Compound & Symmetry & System & Theory & Mean outward shift of the defect site's first shell of neighbours [Å] & Largest shift of a host atom [Å] \\
\hline
monoclinic ordered GeSb$_2$Se$_{0.5}$Te$_{3.5}$ & Pm & neutral antimony-on-germanium antisite (Sb$_\text{Ge}$) (site 1 of 2), 28 atoms per supercell & r2SCAN+rVV10 & 0.087 & 0.273 \\
trigonal Ti$_2$Ni$_3$Cu intermetallic & P$\bar{3}$m1 & neutral copper vacancy defect (Vac$_\text{Cu}$), 36 atoms per supercell & r2SCAN & -0.001 & 0.325 \\
Ag5Cu4 & I4mm & neutral Ag vacancy (site 4 of 5), 36-atom cell & r2SCAN & -0.084 & 0.253 \\
orthorhombic PtPd$_{14}$Bi intermetallic & Amm2 & neutral platinum-on-palladium antisite (Pt$_\text{Pd}$) (site 2 of 7), 32 atoms per supercell & r2SCAN & -0.002 & 0.010 \\
tetragonal barium platinum copper germanide Ba$_2$Pt$_3$CuGe$_4$ & P$\bar{4}$m2 & neutral copper-on-platinum antisite (Cu$_\text{Pt}$) (4-fold site), 30 atoms per supercell & r2SCAN & -0.003 & 0.022 \\
cubic zirconium oxide Zr$_4$O & Pm$\bar{3}$m & neutral zirconium vacancy defect (Vac$_\text{Zr}$) (12-fold site), 40 atoms per supercell & r2SCAN & 0.035 & 0.046 \\
Ca5Au2Sn & Fmmm & neutral Sn-on-Ca antisite (site 1 of 3), 32-atom cell & r2SCAN & 0.052 & 0.190 \\
CaIn6Ga & P4/mmm & neutral Ga vacancy, 32-atom cell & r2SCAN & -0.041 & 0.085 \\
trigonal La$_2$Pt$_3$PdSn$_2$ intermetallic & P3m1 & neutral lanthanum vacancy defect (Vac$_\text{La}$) (8-fold site), 32 atoms per supercell & r2SCAN & -0.030 & 0.480 \\
tetragonal La$_8$SiSb$_5$ & I$\bar{4}$ & neutral lanthanum vacancy defect (Vac$_\text{La}$) (3-fold site), 28 atoms per supercell & r2SCAN & 0.183 & 0.364 \\
monoclinic Ga$_6$N$_3$P$_2$As & Pm & neutral phosphorus vacancy defect (Vac$_\text{P}$) (site 1 of 2), 24 atoms per supercell & r2SCAN & -0.177 & 0.387 \\
cubic scandium rhodium boride Sc$_2$Rh$_6$B & Fm$\bar{3}$m & neutral rhodium-on-scandium antisite (Rh$_\text{Sc}$), 36 atoms per supercell & r2SCAN & -0.068 & 0.068 \\
LaY2InO & P4/mmm & neutral O vacancy, 30-atom cell & r2SCAN & 0.003 & 0.105 \\
tetragonal iron cobalt tin nitride Fe$_2$CoSnN & P4/mmm & neutral cobalt vacancy defect (Vac$_\text{Co}$), 30 atoms per supercell & r2SCAN & 0.130 & 0.130 \\
monoclinic ordered InP$_{0.125}$As$_{0.75}$Sb$_{0.125}$ & Cm & neutral antimony-on-arsenic antisite (Sb$_\text{As}$) (site 5 of 6), 32 atoms per supercell & r2SCAN & 0.116 & 0.141 \\
trigonal ordered HfS$_{1.25}$Se$_{0.75}$ & P3m1 & neutral selenium vacancy defect (Vac$_\text{Se}$) (site 1 of 3), 36 atoms per supercell & r2SCAN+D3(BJ) & 0.349 & 0.369 \\